Computed values

Tl₂B₂Se₇ (C2/c) by derived from G0W0 from r²SCAN -> calculated least direct gap by G0W0, before the exciton 2.54 eV
FeB-type ZrGe(2 1 0) slab by r²SCAN -> work function 4.12 eV
NaGaTe₂ (I4/mcm) by r²SCAN+rVV10 -> shear modulus 10 GPa, Young's modulus 28 GPa
NbNiRh₂ (R3̄m) by r²SCAN -> density 10.74 g/cm³, energy above competing phases 11 meV/atom, cohesive energy 5.96 eV/atom, states at Fermi level 0.65 per eV per atom
V₅GaC₂ (Immm) by r²SCAN -> bulk modulus 230 GPa
Sr₄Zn (Cmcm) by r²SCAN -> volume 47.1 Å³/atom
MgTi₂B₆ (P6/mmm) by the RPA on formation and cohesion (on r²SCAN's orbitals) -> cohesive energy by the RPA 5.65 eV per atom
Rb₂Cu₉CdV₆O₂₆ (Pm) by r²SCAN+U -> bulk modulus 97 GPa
CrTiSbO₆ (P4₂nm) by r²SCAN+U -> bulk modulus 224 GPa
BaTeS3 (Pnma) by r²SCAN+rVV10 -> calculated band gap 2.12 eV
La₃Pd₂Ge₂ (Immm) by r²SCAN -> volume 25.5 Å³/atom
SrAl2As2O7 (R-3) by r²SCAN -> volume 15.3 Å³/atom